DFT results

Task: estimate the r2SCAN+rVV10 and r2SCAN result for orthorhombic Ba2ScGaS5 (No. 36).
Answer: mean energy of the longitudinal polar phonons 33 meV

Q: What does r2SCAN+rVV10 and r2SCAN give for rhombohedral Ca3Sb2Te2S4 (No. 166)?
A: The mean energy of the longitudinal polar phonons is 25 meV.

Task: estimate the DFT (r2SCAN) result for cubic K2Pb2O3 (No. 199).
Answer: mean energy of the longitudinal polar phonons 49 meV

Task: estimate the DFT (r2SCAN) result for LaYCu2O2S2 (P4mm).
Answer: mean energy of the longitudinal polar phonons 40 meV

Q: What does DFT (r2SCAN) give for orthorhombic Mg2ZnSe2S (No. 36)?
A: The mean energy of the longitudinal polar phonons is 41 meV.

Q: What does r2SCAN+rVV10 and r2SCAN give for orthorhombic Rb2P3 (No. 69)?
A: The mean energy of the longitudinal polar phonons is 18 meV.

Task: estimate the DFT (r2SCAN) result for Ni2W(CN)8 (I4/mcm).
Answer: mean energy of the longitudinal polar phonons 69 meV

Q: What does DFT (r2SCAN) give for trigonal PbRe2O8 (No. 157)?
A: The mean energy of the longitudinal polar phonons is 26 meV.

Q: What does r2SCAN+rVV10 and r2SCAN give for rhombohedral PtS2 (No. 166)?
A: The mean energy of the longitudinal polar phonons is 41 meV.

Task: estimate the r2SCAN+rVV10 and r2SCAN result for tetragonal Cu2BeSiTe4 (No. 121).
Answer: mean energy of the longitudinal polar phonons 42 meV

Task: estimate the DFT (r2SCAN) result for cubic Ba2BiScO6 (No. 225).
Answer: mean energy of the longitudinal polar phonons 59 meV

Q: What does r2SCAN+rVV10 and r2SCAN give for ZrSnTe4 (Cmc21)?
A: The mean energy of the longitudinal polar phonons is 15 meV.

Task: estimate the r2SCAN+rVV10 and r2SCAN result for monoclinic BiSbS3 (No. 12).
Answer: mean energy of the longitudinal polar phonons 23 meV

Q: What does DFT (r2SCAN) give for YCuS2 (P2/m)?
A: The mean energy of the longitudinal polar phonons is 36 meV.

Task: estimate the DFT (r2SCAN) result for cubic CoSb3 (No. 204).
Answer: mean energy of the longitudinal polar phonons 29 meV

Task: estimate the r2SCAN+rVV10 and r2SCAN result for monoclinic InSiSe3 (No. 12).
Answer: mean energy of the longitudinal polar phonons 18 meV

Task: estimate the r2SCAN+rVV10 and r2SCAN result for hexagonal ZnIn2S4 (No. 186).
Answer: mean energy of the longitudinal polar phonons 33 meV

Q: What does DFT (r2SCAN) give for BaMg2O3 (Immm)?
A: The mean energy of the longitudinal polar phonons is 56 meV.

Task: estimate the DFT (r2SCAN) result for monoclinic SrAgScS3 (No. 11).
Answer: mean energy of the longitudinal polar phonons 35 meV

Task: estimate the DFT (r2SCAN) result for HfS2 (Fd-3m).
Answer: mean energy of the longitudinal polar phonons 34 meV

Q: What does r2SCAN+rVV10 and r2SCAN give for cubic Ca3AsCl3 (No. 221)?
A: The mean energy of the longitudinal polar phonons is 34 meV.

Task: estimate the r2SCAN+rVV10 and r2SCAN result for hexagonal W3MoTe8 (No. 187).
Answer: mean energy of the longitudinal polar phonons 28 meV

Task: estimate the DFT (r2SCAN) result for ScSnTaO6 (P42nm).
Answer: mean energy of the longitudinal polar phonons 83 meV

Q: What does DFT (r2SCAN) give for cubic Mg3ZnS4 (No. 215)?
A: The mean energy of the longitudinal polar phonons is 50 meV.

Q: What does DFT (r2SCAN) give for monoclinic Y3ONSe2 (No. 12)?
A: The mean energy of the longitudinal polar phonons is 42 meV.

Q: What does DFT (r2SCAN) give for rhombohedral BaSr2(PO4)2 (No. 166)?
A: The mean energy of the longitudinal polar phonons is 47 meV.

Q: What does DFT (r2SCAN) give for orthorhombic SrCa3Sn2 (No. 26)?
A: The mean energy of the longitudinal polar phonons is 18 meV.

Q: What does DFT (r2SCAN) give for pyrite-type PtAs2?
A: The mean energy of the longitudinal polar phonons is 26 meV.

Q: What does DFT (r2SCAN) give for orthorhombic MgGaRhO4 (No. 74)?
A: The mean energy of the longitudinal polar phonons is 72 meV.

Task: estimate the r2SCAN+rVV10 and r2SCAN result for rhombohedral SrIn2P2 (No. 166).
Answer: mean energy of the longitudinal polar phonons 37 meV

Task: estimate the DFT (r2SCAN) result for orthorhombic AgPdGaO4 (No. 74).
Answer: mean energy of the longitudinal polar phonons 51 meV

Q: What does DFT (r2SCAN) give for skutterudite Co2Ge3S3 (R-3)?
A: The mean energy of the longitudinal polar phonons is 33 meV.